- ordered Mg$_{0.25}$Hg$_{0.75}$Se$_{0.5}$Te$_{0.5}$ (Cmm2): r2SCAN (remark: doubtful: the gap is so narrow that the bands may be inverted) average electron effective mass 0.03 m_e
- C10H7Sb3 (P-1): rVV10 a-axis lattice constant 7.694 angstrom, length of lattice vector b 7.952 angstrom, lattice parameter c 10.66 angstrom, theoretical density 2.735 g cm⁻³, average nearest-neighbor distance ⟨d$_{NN}$⟩ 1.360 angstrom, min. C–1NN distance 1.090 angstrom
- BaSnCl4 (P4/mmm): PBEsol Θ$_{D}$ (elastic) 189.2 K
- AlV$_{2}$ (I4/mmm): HSE06 DOS near E$_{F}$ (about ±0.2 eV) 0.492 states/eV per atom, mean Fermi speed 4.589 10⁵ m/s, modulus of rigidity (Hill average) 104.2 GPa, isotropic Young's modulus in the Voigt–Reuss–Hill (VRH) scheme 258.5 GPa, elastic stiffness c11 277.9 GPa, elastic stiffness c12 145.9 GPa
- ordered Ta$_{2.5}$Nb$_{0.5}$S$_{4}$ (Pm), pressurized to 1.5 GPa: PBEsol volume 18.4 A^3/atom
- SnY$_{2}$Te$_{4}$ (Cm), pressurized to 1 GPa: HSE06 theoretical band gap 1.00 eV
- InGaSSe (R3m), -0.8% biaxial strain in the (0001) plane: r2SCAN0 theoretical E$_{g}$^dir 2.644 eV
- SrY2H8 (P4/mmm): SevenNet-l3i5 (machine-learned potential) (remark: without LO-TO splitting) top zone-centre optical mode 1450 cm-1
- wolframite-type gallium tantalate, -2% isotropic strain within the (010) plane: HSE06 (remark: doubtful) reciprocal of the direction-averaged inverse hole effective mass 1.230 m_e
- Cu$_{2}$Sr$_{2}$O$_{5}$ (Pbam), -2.4% uniaxial deformation along [100]: HSE06 total energy per atom referenced to zero strain 3.018 meV/atom, uniaxial stress (+ tensile, − compressive) -3.317 GPa
- ordered In$_{0.5}$Sc$_{0.5}$N (P$\bar{6}$m2): SevenNet-l3i5 (machine-learned potential) total energy with respect to the P$\bar{3}$m1 configuration with 50% unlike-atom pairs 29.49 meV/atom
- Au$_{3}$V (Pm$\bar{3}$m), cell parameters taken from VRh$_{3}$: r2SCAN DOS near E$_{F}$ (about ±0.2 eV) 0.594 states/eV per atom, mean Fermi speed 3.304 10⁵ m/s, degree of spin polarisation around E$_{F}$ 27.10 %, modulus of rigidity (Hill average) 67.56 GPa, isotropic Young's modulus in the Voigt–Reuss–Hill (VRH) scheme 193.2 GPa, elastic stiffness c11 494.0 GPa
- Co$_{3}$Fe$_{5}$B$_{8}$ (Cm): r2SCAN (remark: doubtful: the average over energy may be far from the value at the Fermi level itself, and can even change the other way) DOS near E$_{F}$ (about ±0.4 eV) 0.498 states/eV per atom
- RhZnTe (F$\bar{4}$3m), -2.4% isotropic strain within the (110) plane: PBEsol volume 18.5 A^3/atom
- ordered Ga$_{0.8}$Al$_{0.2}$P (I$\bar{4}$m2), pressurized to 6 GPa: PBEsol (remark: doubtful) RI at 193 nm 1.216
- Au2CuBi (Fm-3m): PET-MAD-S 1.6 (machine-learned potential) (remark: without LO-TO splitting) top zone-centre optical mode 74 cm-1
- NaTaF$_{6}$ (sodium hexafluorotantalate) (P4$_{2}$/mcm): PBEsol elastic stiffness c44 -1.34 GPa
- CdNi$_{6}$Mn (P$\bar{6}$m2): r2SCAN magnetic moment per atom 0.90 μB per atom
- V$_{2}$Ce (P6/mmm), cell parameters taken from LuV$_{2}$: r2SCAN (remark: doubtful: the cells may be in different spin or electronic states, so their differences needn't come from the stated change) elastic stiffness c11 33.07 GPa, elastic stiffness c12 180.3 GPa, elastic stiffness c13 139.7 GPa, elastic stiffness c33 4.88 GPa, elastic stiffness c44 -33.91 GPa
- RuFeLaBaO$_{6}$ (P$\bar{4}$2$_{1}$m): mBEEF (remark: doubtful: it includes the strain energy of another functional's geometry) energy difference ΔE with respect to the I$\bar{4}$ ordered configuration 23.66 meV/atom
- LuY$_{3}$C$_{3}$ (Cc): AM05 average electron effective mass 0.15 m_e
- CsGeO$_{6}$Cl (P312), +0.8% uniaxial deformation along [11$\bar{2}$0]: HSE06 mean transverse normal strain -0.209 %
- Pd$_{3}$Ir$_{2}$Fe$_{2}$ (R3m), cell parameters taken from Fe$_{2}$Co$_{2}$Pd$_{3}$: PBEsol average nearest-neighbor distance ⟨d$_{NN}$⟩ 2.517 angstrom, mean bond length between the Ir site and its 12 nearest neighbours 2.628 angstrom
- ZrTaSe4 (C2/m): LDA DOS near E$_{F}$ (about ±0.2 eV) 0.387 states/eV per atom